DFT results

With r2SCAN+rVV10, we obtain for a Cl atom (bonded to Ta of the surface) of reacted HCl (split into Cl (on Ta) and H (on Ta)) on distorted form of the adsorbate-free c-TaN(100) surface (0.65 nm⁻² coverage) (remark: the thin slab distorts; the surface is metastable, as it has a lower form; other products may be lower) an interatomic distance of the Cl-Ta bond (adsorbate to substrate) of 2.39 Å and a height z (z = 0 at the top heavy atom of the adsorbate-free surface) of 1.8 Å.